formula	space group	system	method	remark	result
(100) IrIn surface	C2/m, #12	12.0-Å-thick slab	DFT (PBEsol)	doubtful: the cells may differ in a second way, such as a distortion that only some of them made, so their differences needn't come from the stated change	mean NN distance 2.654 Å; film thickness measured between the outermost atomic centers 13.23 Å; separation of the closest pair of atoms 2.590 Å
(11-20) NaLiBe2As2 surface	P-3m1, #164	3.8-Å-thick slab	HSE06 hybrid DFT	-	mean NN distance 2.394 Å; film thickness measured between the outermost atomic centers 3.352 Å; separation of the closest pair of atoms 2.202 Å
TaRh3	-	film, in (111) orientation,, roughly 11 Å in thickness, outermost Rh sites occupied by Co	DFT (PBEsol)	-	mean NN distance 2.577 Å; z_max − z_min of the atomic positions 8.585 Å; distance from a substituted site to the nearest host atom in the film 2.527 Å
(11-20) ScIn2N3 surface	P3m1, #156	7.0-Å-thick slab	r2SCAN meta-GGA	-	mean NN distance 2.074 Å; film thickness measured between the outermost atomic centers 5.444 Å; separation of the closest pair of atoms 1.992 Å
(11-20) MoCo3Si5 surface	P3m1, #156	3.8-Å-thick slab	r2SCAN meta-GGA	-	mean NN distance 2.259 Å; film thickness measured between the outermost atomic centers 2.053 Å; separation of the closest pair of atoms 2.171 Å
(010) CsRb4F5 surface	C2/m, #12	8.0-Å-thick slab	HSE06 hybrid DFT	-	mean NN distance 2.707 Å; film thickness measured between the outermost atomic centers 6.337 Å; separation of the closest pair of atoms 2.665 Å
(101) Fe5Co3Pd2 surface	P4/mmm, #123	5.4-Å-thick slab	DFT (PBEsol)	-	mean NN distance 2.396 Å; film thickness measured between the outermost atomic centers 5.174 Å; separation of the closest pair of atoms 2.328 Å
La3IrNi2Sn3	P-62m	(10-10) surface, 6.4 Å film	r2SCAN meta-GGA	-	mean NN distance 2.738 Å; film thickness measured between the outermost atomic centers 5.083 Å; separation of the closest pair of atoms 2.584 Å
(100) TiRh2Al surface	I4/mmm, #139	8.2-Å-thick slab	r2SCAN meta-GGA	-	mean NN distance 2.578 Å; film thickness measured between the outermost atomic centers 6.493 Å; separation of the closest pair of atoms 2.506 Å
(110) MoCo2Al surface	P4/mmm, #123	9.5-Å-thick slab	r2SCAN meta-GGA	-	mean NN distance 2.439 Å; film thickness measured between the outermost atomic centers 8.024 Å; separation of the closest pair of atoms 2.360 Å
TaSi2C3	I-4m2	(100) surface, 7.9 Å film	r2SCAN meta-GGA	-	mean NN distance 1.892 Å; film thickness measured between the outermost atomic centers 6.576 Å; separation of the closest pair of atoms 1.792 Å
(11-20) K4NaAt5 surface	R-3m, #166	7.5-Å-thick slab	HSE06 hybrid DFT	-	mean NN distance 3.496 Å; film thickness measured between the outermost atomic centers 5.233 Å; separation of the closest pair of atoms 3.219 Å
(010) Sc2Zr2O7 surface	C2/m, #12	8.9-Å-thick slab	HSE06 hybrid DFT	-	mean NN distance 1.974 Å; film thickness measured between the outermost atomic centers 8.003 Å; separation of the closest pair of atoms 1.933 Å
(001) Sr3Rh4Zn2 surface	C2/m, #12	8.3-Å-thick slab	r2SCAN meta-GGA	-	mean NN distance 2.684 Å; film thickness measured between the outermost atomic centers 6.559 Å; separation of the closest pair of atoms 2.473 Å
(010) Y2PtSi surface	Amm2, #38	4.0-Å-thick slab	r2SCAN meta-GGA	-	mean NN distance 2.622 Å; film thickness measured between the outermost atomic centers 2.613 Å; separation of the closest pair of atoms 2.458 Å
SrAu2SnS4	I222	(100) surface, 12.9 Å film	r2SCAN meta-GGA	-	mean NN distance 2.395 Å; film thickness measured between the outermost atomic centers 13.35 Å; separation of the closest pair of atoms 2.262 Å
ZrTiMn4	-	film, in (10-10) orientation,, roughly 12 Å in thickness, outermost Mn sites occupied by Cr	DFT (PBEsol)	-	mean NN distance 2.406 Å; z_max − z_min of the atomic positions 11.33 Å; distance from a substituted site to the nearest host atom in the film 2.123 Å
(001) Sn3Sb2As surface	I4/mmm, #139	17.9-Å-thick slab	r2SCAN meta-GGA	-	mean NN distance 2.891 Å; film thickness measured between the outermost atomic centers 15.22 Å; separation of the closest pair of atoms 2.717 Å
(010) sodium nickel dioxide surface	Pmmn, #59	4.5-Å-thick slab	r2SCAN meta-GGA	-	mean NN distance 1.979 Å; film thickness measured between the outermost atomic centers 2.507 Å; separation of the closest pair of atoms 1.860 Å
YSc2Cu	-	(110) film, about 8 Å thick (on the ordered crystal's own axes), with Li for the outermost Sc	DFT (PBEsol)	-	mean NN distance 2.615 Å; z_max − z_min of the atomic positions 6.948 Å; distance from a substituted site to the nearest host atom in the film 2.541 Å
NaLiZnSe2	C2/m	(110) surface, 7.6 Å film	HSE06 hybrid DFT	-	mean NN distance 2.454 Å; film thickness measured between the outermost atomic centers 7.558 Å; separation of the closest pair of atoms 2.219 Å
Sc4Pd2AuIn	R-3m	(11-20) surface, 7.1 Å film	r2SCAN meta-GGA	-	mean NN distance 2.795 Å; film thickness measured between the outermost atomic centers 5.661 Å; separation of the closest pair of atoms 2.635 Å
β-diarsenic tritelluride	R-3m, #166	two-dimensional crystal, 2 layers thick	HSE06+D3	-	mean NN distance 2.830 Å; z_max − z_min of the atomic positions 16.66 Å
(11-20) LaAu2ZnGa2 surface	P-3m1, #164	6.6-Å-thick slab	r2SCAN meta-GGA	-	mean NN distance 2.690 Å; film thickness measured between the outermost atomic centers 4.819 Å; separation of the closest pair of atoms 2.561 Å
(100) Mg2LaInSi surface	I4mm, #107	6.6-Å-thick slab	r2SCAN meta-GGA	-	mean NN distance 2.792 Å; film thickness measured between the outermost atomic centers 4.990 Å; separation of the closest pair of atoms 2.592 Å
(11-20) Mg2Pb2SnS5 surface	R-3m, #166	3.9-Å-thick slab	DFT (PBEsol)	-	mean NN distance 2.526 Å; film thickness measured between the outermost atomic centers 2.071 Å; separation of the closest pair of atoms 2.453 Å
KNaTl2O2	Cm	(010) surface, 3.5 Å film	HSE06 hybrid DFT	-	mean NN distance 2.233 Å; film thickness measured between the outermost atomic centers 4.844 Å; separation of the closest pair of atoms 2.181 Å
(010) MgGa surface	Cmcm, #63	9.8-Å-thick slab	r2SCAN meta-GGA	-	mean NN distance 2.713 Å; film thickness measured between the outermost atomic centers 7.332 Å; separation of the closest pair of atoms 2.643 Å
(11-20) CaMg5P4 surface	P-3m1, #164	6.3-Å-thick slab	HSE06 hybrid DFT	-	mean NN distance 2.573 Å; film thickness measured between the outermost atomic centers 4.433 Å; separation of the closest pair of atoms 2.486 Å
Sc3Zr	P-6m2	(11-20) surface, 6.5 Å film	r2SCAN meta-GGA	-	mean NN distance 3.065 Å; film thickness measured between the outermost atomic centers 4.918 Å; separation of the closest pair of atoms 3.009 Å
(110) Mg3HfAu4 surface	P4/mmm, #123	6.9-Å-thick slab	r2SCAN meta-GGA	-	mean NN distance 2.794 Å; film thickness measured between the outermost atomic centers 4.735 Å; separation of the closest pair of atoms 2.731 Å
(010) Sr2AlGeP surface	P21/m, #11	8.5-Å-thick slab	HSE06 hybrid DFT	-	mean NN distance 2.636 Å; film thickness measured between the outermost atomic centers 6.295 Å; separation of the closest pair of atoms 2.313 Å